Simulation summary

Calculations on GaSb, doped with 10^18.82 cm⁻³ Zn, grown at 500 °C with anion share 0.7 with VASP (PBEsol with hybrid band edges) (remark: in holes, at the solubility limit) yield a log10 of the doping limit in cm⁻³ of 20.20. Calculations on Be-doped GaAs (10^15.5 cm⁻³) grown at 600 °C with an anion share of 0.5 with VASP (PBEsol) (remark: in holes, at the solubility limit) yield a log10 of the doping limit in cm⁻³ of 20.48. With HSE06 defect energies in mass action, we obtain for a 4H-SiC crystal grown at 1750 °C (anion share 0.8) with Al incorporated at 10^17.9 cm⁻³ (remark: in holes, at the solubility limit) a log10 of the doping limit in cm⁻³ of 18.52. With VASP (PBEsol with hybrid band edges), we obtain for GaSe with dopant densities of 10^18.05 cm⁻³ for Zn and 10^20.7 cm⁻³ for Te after growth at 900 °C with anion share 0.8 (remark: in holes, at the solubility limit) a log10 of the doping limit in cm⁻³ of 15.49. With our DFT code (r2SCAN), we obtain for germanium containing 10^20.05 gallium atoms per cm³ and grown at 900 °C (remark: in holes, at the solubility limit) a log10 of the doping limit in cm⁻³ of 20.94. With HSE (25% exact exchange, 33% in cubic BN) defect energies in mass action, we obtain for Be-doped BAs (10^19.2 cm⁻³) grown at 900 °C with an anion share of 0.5 (remark: in holes, at the solubility limit) a log10 of the doping limit in cm⁻³ of 19.02. Calculations on silicon containing 10^19.45 boron atoms per cm³ and grown at 1200 °C with HSE (25% exact exchange in Si, 33% in Ge) defect energies with mass action (remark: in holes, at the solubility limit) yield a log10 of the doping limit in cm⁻³ of 19.68. With VASP (PBEsol), we obtain for boron-doped diamond (C) with [B] = 10^20.4 cm⁻³ grown at 1700 °C (remark: in holes, at the solubility limit) a log10 of the doping limit in cm⁻³ of 20.32.